Cd incorporated on the Hf sublattice in monoclinic hafnium dioxide (charge -1, spin 1/2, about C1 symmetry, nucleus: Hf with 7 O at 1.98 to 2.31 Å, 4.69 Å from the atom with the most spin) was studied in hybrid DFT (HSE06) (remark: this charge is never the stable one; the isotropic part lacks core polarization), where its isotropic ¹⁷⁷Hf hyperfine coupling a equals 8.30 MHz and its axial ¹⁷⁷Hf hyperfine coupling b (A∥ = a + 2b) equals 1.18 MHz.
Within PBEsol on HSE06 geometries, Ga on Hf's site next to interstitial H in HfZrO4 (Pc) (polar orthorhombic phase, Hf and Zr in alternate (001) planes, charge +1, spin 1/2, about C1 symmetry, nucleus: Hf with 7 O at 2.02 to 2.23 Å, 2.02 Å from the atom with the most spin) (remark: a lower, rearranged state exists; the isotropic part lacks core polarization) is found to have an isotropic ¹⁷⁷Hf hyperfine coupling a of -19.8 MHz and an axial ¹⁷⁷Hf hyperfine coupling b (A∥ = a + 2b) of 0.29 MHz.